Computed values

CsInI2 (P-3m1), (10-10) slab, 17.9 Å film by PBE → EA 2.70 eV
zinc-blende InN, (110)-oriented surface, film thickness 10.7 Å by PBE → EA 4.80 eV; vs experiment: InN (P63mc): electron affinity = 5.8 eV
Bi<sub>2</sub>Sb<sub>4</sub>Te<sub>9</sub>, free-standing 2D crystal by LDA → EA 4.72 eV
ordered Hf<sub>0.5</sub>Ti<sub>0.5</sub>Se<sub>2</sub> (P2<sub>1</sub>/m), (010)-oriented surface, film thickness 7.7 Å by r²SCAN → EA 5.24 eV
KLaTi<sub>2</sub>O<sub>6</sub> (I-42m), (100)-oriented surface, film thickness 8.2 Å by PBEsol → EA 3.80 eV
wurtzite CdTe (P6<sub>3</sub>mc), (11-20)-oriented surface, film thickness 11.5 Å by PBEsol → EA 3.86 eV; vs experiment: CdTe (zinc blende, F-43m): electron affinity = 4.28 eV (300 K)
Bi<sub>3</sub>SbS<sub>2</sub>TeSe<sub>3</sub> (Cm), free-standing 2D crystal, 2L by rev-vdW-DF2 (remark: doubtful) → EA 5.74 eV
ordered ZnS<sub>0.5</sub>Se<sub>0.5</sub> (R3m), (11-20)-oriented surface, film thickness 4.0 Å by HSE06 → EA 2.99 eV
Al<sub>2</sub>In<sub>2</sub>BP<sub>5</sub> (Cm), (010)-oriented surface, film thickness 3.8 Å by PBE → EA 3.82 eV
ordered In<sub>0.5</sub>Ga<sub>0.5</sub>Se (Pm), free-standing 2D crystal, thickness 1 layer by PBE+D3(BJ) → EA 4.14 eV
Sr3CrN3 (P63/m), (0001) surface, 10.5 Å film by PBE (remark: doubtful) → EA 2.25 eV
monoclinic NaOH (P2<sub>1</sub>/m), (010)-oriented surface, film thickness 8.4 Å by PBEsol → EA 1.48 eV
Ga4As3Sb (Cm), (010) surface, 4.1 Å film by PBEsol → EA 3.80 eV
LiAlO<sub>2</sub> (P4<sub>1</sub>2<sub>1</sub>2), (001)-oriented surface, film thickness 11.0 Å by PBE → EA 2.39 eV
GeSi<sub>2</sub>N<sub>4</sub> (P2<sub>1</sub>/m), (010)-oriented surface, film thickness 4.4 Å by PBE → EA 5.26 eV
ZrMoTeO8 (P3m1), sheet, 2 layers by HSE06@PBE (remark: doubtful) → EA 5.27 eV